DFT results

* GaInS3(10-11) [#169]: r2SCAN+rVV10 surface energy per unit area 0.57 J/m^2
* V6YS8 [#148]: PBEsol average volume per atom 15.9 Å³/atom